First-principles data

HISS predicts that the H interstitial at the SiO2/Si0.5Ge0.5(001) interface (Si0.5Ge0.5 strained to Si) (z = 5.4 Å into a-SiO2 (z = 0 at interface 1), nearest bonded atoms 1 O at q = +1 and 1 Si at q = -1) (remark: one site in one model; its depth differs with its charge; the same calculation in HSE06 missed its lab check) has an E(+1/-1) − E_V, with E_V of Si0.5Ge0.5 of 0.62 eV.
TASK gives a Si dangling bond (backed by one Ge, one O and one Si) with Sb in place of the Si near the interface of HfO2/SiO2 on Si0.5Ge0.5(001) strained to Si (distance into Si0.5Ge0.5 from interface 1: 0.6 Å (upper (001) face of Si0.5Ge0.5, SiO2 overlayer)) (remark: one site in one model; a metastable level in HSE06; the same calculation in HSE06 missed its lab check) an E(0/-1) − E_V, with E_V of Si0.5Ge0.5 of 0.71 eV.